First-principles data

PaBrCl3 [No. 12] by r2SCAN+rVV10 → largest sphere-integrated spin magnetic moment 0.92 μ_B
Sr3MnTi2O9 (strontium manganese titanium oxide) [No. 164] by r2SCAN+U → largest sphere-integrated spin magnetic moment 2.55 μ_B
Fe2(SeO3)3 [P63/m] by r2SCAN+U → largest sphere-integrated spin magnetic moment 3.95 μ_B, avg. spin splitting (VBM − 1 eV to VBM) 0.020 eV, average spin splitting in the lowest 1 eV of unoccupied states 0.008 eV, energy difference E_non-AM − EAM between the most stable non-altermagnetic and altermagnetic orders 0.3 meV per magnetic atom
Ni2I3Br [No. 12] by r2SCAN+U+rVV10 → largest sphere-integrated spin magnetic moment 1.55 μ_B
cobalt(III) sulfate (Co2(SO4)3) [No. 60] by r2SCAN+U → largest sphere-integrated spin magnetic moment 3.05 μ_B, energy difference E_non-AM − EAM between the most stable non-altermagnetic and altermagnetic orders -3.8 meV per magnetic atom
Cu3TaNbO8 (copper tantalum niobium oxide) [No. 1] by r2SCAN+U → largest sphere-integrated spin magnetic moment 0.71 μ_B
CrCoNi2 intermetallic [No. 59] by r2SCAN → largest sphere-integrated spin magnetic moment 2.21 μ_B
Co2Rh5Ir3 [C2/m] by r2SCAN → largest sphere-integrated spin magnetic moment 2.10 μ_B
CaMnO2 (calcium manganese oxide) [No. 166] by r2SCAN+U → largest sphere-integrated spin magnetic moment 4.31 μ_B
Zr5MnFe4 intermetallic [No. 123] by r2SCAN → largest sphere-integrated spin magnetic moment 3.67 μ_B
MnScInS4 (manganese scandium indium sulfide) [No. 74] by r2SCAN → largest sphere-integrated spin magnetic moment 4.32 μ_B, energy difference E_non-AM − EAM between the most stable non-altermagnetic and altermagnetic orders -10 meV per magnetic atom
Tl3PbCe3Se8 (thallium lead cerium selenide) [No. 166] by r2SCAN+rVV10 → largest sphere-integrated spin magnetic moment 0.60 μ_B